Calculated properties

BaVF6 (No. 166) by PBEsol+U+SOC (remark: doubtful) → conduction-band effective mass 7.91 m_e
ZnAlAsSe (No. 160) by PBEsol+D3 → conduction-band effective mass 0.12 m_e
CsLiSe (No. 129) by LDA (VWN) (remark: doubtful) → conduction-band effective mass 0.61 m_e
Al2In2GaN5 (No. 166) by TPSS → conduction-band effective mass 0.18 m_e
Al7As5Sb2 (No. 160) by DFT-PBEsol → conduction-band effective mass 0.33 m_e
Ba2Ca2SiGeO8 (No. 6) by DFT-r2SCAN → conduction-band effective mass 0.51 m_e
Cu2ZnSiO4 (C2/m) by DFT-r2SCAN → conduction-band effective mass 0.54 m_e
NaLi2VO4 (No. 121) by BLYP → conduction-band effective mass 2.18 m_e
Ba4N2BrI (No. 166) by DFT (LDA) → conduction-band effective mass 0.52 m_e
BaGaInS4 (No. 125) by DFT-PBEsol → conduction-band effective mass 0.41 m_e
Cs2Rb2CdP2 (R-3m) by optB88-vdW → conduction-band effective mass 0.28 m_e
stannite copper zinc silicon sulfide by DFT (LDA) → conduction-band effective mass 0.20 m_e
NaAgN2O6 (No. 148) by DFT-r2SCAN → conduction-band effective mass 2.09 m_e
Pb3Zr2SnO9 (No. 156) by DFT (LDA) → conduction-band effective mass 0.37 m_e
Na3CdH5 (No. 140) by DFT-PBEsol → conduction-band effective mass 0.59 m_e
K3RbBeSb2 (No. 160) by DFT-r2SCAN → conduction-band effective mass 0.28 m_e